DFT (r2SCAN) predicts that Al4Ir2NiRu in P4mm has a formation energy of -0.90 eV/atom. r²SCAN+rVV10 gives the (10-10) face of Ga2Ni3Sc in P63/mmc (slab thickness = 3.5 Å) a surface energy of 2.14 J/m2. N12-SX gives a 2D sheet of Bi2Se2Te (remark: doubtful) an ionization potential of 5.69 eV. optB88-vdW predicts that the (010) surface of NbV2C in Cmcm (4.4 Å film) (remark: doubtful: it includes the strain energy of another functional's geometry) has a surface energy of 2.89 J/m2. PET-MAD-S 1.6 (machine-learned potential) predicts that BeCu2GeSe3Te in Cm has a volume of 21.6 Å³/atom. MACE-MPA-0 (machine-learned potential) predicts that the (100) surface of Pb4SnSe5 in C2/m (6.2 Å film) has a surface energy of 0.32 J/m2. DFT-PBEsol gives AgIn2NaS6Zn2 in Pm a density of 4.122 g/cm³, a mean distance to the nearest neighbour of 2.380 Å, a lattice constant a of 5.777 Å, a lattice constant b of 3.942 Å, a lattice constant c of 12.09 Å and a β of the conventional cell of 90.16 °. DFT (r2SCAN) predicts that the (100) surface of YbRu2Ge2 in I4/mmm (4.2 Å film) has a calculated band gap of 0.00 eV. DFT (r2SCAN) gives Sc4ZnN3 in P63/mmc a lattice constant a of 3.190 Å and a lattice constant c of 24.66 Å. DFT (r2SCAN) gives a neutral fluorine monovacancy (V_F) (site 2 of 2) in AuBa2F2Te2 in P-4m2 (supercell of 28 atoms) a mean outward shift of the defect site's first shell of neighbours of 0.164 Å and a largest shift of a host atom of 0.173 Å. MACE-MPA-0 (machine-learned potential) gives HfMn2Ru2Ti2Zr in P-4m2 an energy of mixing from ZrTiMnRu and HfTiMnRu in the F-43m structure of 0.015 meV/atom. hybrid DFT (HSE06) predicts that Sb substituting for As (site 1 of 2) in Sc8GeAs5 in I-4 (1 in 10) has a density of states within about 0.4 eV of the Fermi level of 0.706 states/eV per atom. DFT-PBEsol predicts that a neutral silicon-on-gold antisite defect (Si_Au) in AuN2SiTi4 in P-6m2 (supercell of 32 atoms) has a density of states within about 0.4 eV of the Fermi level of 0.524 states/eV per atom. r²SCAN+SOC gives a neutral zinc monovacancy (V_Zn) (site 1 of 2) in CuHf4Zn3 in P4/mmm (32-atom supercell, referenced to the pure elements) (remark: doubtful: it includes the strain energy of another functional's geometry) a formation energy of 1.94 eV. rMS-RPBEl predicts that BaGePd2 in R-3m has a density of states within about 0.2 eV of the Fermi level of 0.577 states/eV per atom and a mean Fermi velocity of 5.759 10⁵ m/s. DFT (r2SCAN) predicts that GeIn2N4Zn in Fmm2 has a lattice constant a of 6.759 Å, a lattice constant b of 6.761 Å, a lattice constant c of 9.402 Å, a density of 6.549 g/cm³, a mean distance to the nearest neighbour of 1.972 Å and a mean distance from In to its 4 nearest neighbours of 2.143 Å.